According to LAK on r²SCAN geometries, an O atom (bonded to 1 In, 1 Ga and 1 Zn at 1.81 to 2.15 Å) in underdense amorphous InGaZnO4 of density 5.53 g/cm³ (defect-free, quenched sample 7) (remark: such values missed their lab check; a learned potential made the glass; the sign means little, as η is near 1) has a nuclear quadrupole coupling constant C_Q of ¹⁷O of -4.13 MHz.